Simulation summary

[r²SCAN+rVV10] tetragonal Sc5Pd4Zn(110) slab (space group P4/mmm, tetragonal), 4.6 Å thick: workfunction = 3.57 eV
[PBEsol] Ca3La4, (101) film, about 11 Å thick ({771} on the underlying cubic axes), with Sr for the outermost Ca: workfunction = 2.81 eV
[HISS] tetragonal Zr2AuAg(100) slab (space group I4/mmm, tetragonal), 4.2 Å thick: workfunction = 3.62 eV
[HSE06] MnCo3 (space group P-6m2), (11-20) surface, 4.9 Å film (remark: doubtful: the cells may differ in a second way, such as a distortion that only some of them made, so their differences needn't come from the stated change): workfunction = 4.10 eV
[r²SCAN+rVV10] tetragonal TiIr2In(110) slab (space group P4/mmm, tetragonal), 4.2 Å thick: workfunction = 4.67 eV
[vdW-DF-C09] perovskite YRuO3(100) slab, 8.7 Å thick (remark: doubtful): workfunction = 4.37 eV
[HSE06] tetragonal BaPt4Si4(100) slab (space group I4/m, tetragonal), 4.2 Å thick: workfunction = 4.56 eV
[LDA] Fe4IrAl5, (110) surface slab, ≈8 Å thick, Al → In substitution at the outermost Al sites: workfunction = 4.17 eV
[r2SCAN] neodymium monotelluride, (001) surface slab, ≈10 Å thick, Nd → Y substitution at the outermost Nd sites: workfunction = 2.93 eV
[HSE12s] tetragonal V5Cr4Zn(101) slab (space group P4/mmm, tetragonal), 5.7 Å thick: workfunction = 3.78 eV
[HSE06] WNi2 (space group Immm), (110) surface, 8.5 Å film: workfunction = 5.04 eV
[LDA] hexagonal Ti4GaC2S(11-20) slab (space group P-6m2, hexagonal), 4.7 Å thick: workfunction = 3.89 eV
[PBEsol] tetragonal Nb3Ru4Al(110) slab (space group P4/mmm, tetragonal), 10.8 Å thick: workfunction = 4.45 eV
[vdW-DF3-opt1] orthorhombic Au2SnBi(100) slab (space group Pmmn, orthorhombic), 6.6 Å thick: workfunction = 4.63 eV
[LDA] hexagonal YPtSn(10-10) slab (space group P-62m, hexagonal), 19.3 Å thick: workfunction = 3.62 eV
[r2SCAN] monoclinic NbW2S5Te (space group Cm, monoclinic), isolated sheet, 1-layer-thick film (remark: doubtful): workfunction = 5.34 eV
[PBEsol+D3(BJ)-ATM] UCu2P2 (space group P-3m1), (11-20) surface, 7.7 Å film: workfunction = 3.80 eV
[r2SCAN] rhombohedral MgZr2N(11-20) slab (space group R3m, rhombohedral), 4.9 Å thick: workfunction = 3.32 eV
[HSE06] Ti5Ru3, (110) surface slab, ≈9 Å thick, Ru → Mn substitution at the outermost Ru sites: workfunction = 4.49 eV
[PBEsol] hexagonal VMoN2(11-20) slab (space group P-6m2, hexagonal), 7.0 Å thick: workfunction = 4.38 eV
[r2SCAN] Ta5Mo4Co (space group P4/mmm), (110) surface, 6.8 Å film: workfunction = 4.76 eV
[r2SCAN] tetragonal LaRu2SiAs(100) slab (space group I4mm, tetragonal), 6.3 Å thick: workfunction = 3.99 eV
[r2SCAN] monoclinic CaVAs2O8(100) slab (space group C2/m, monoclinic), 12.0 Å thick: workfunction = 6.80 eV
[PBEsol] ScCoC2, (100) surface slab, ≈12 Å thick, Co → Fe substitution at the outermost Co sites: workfunction = 4.01 eV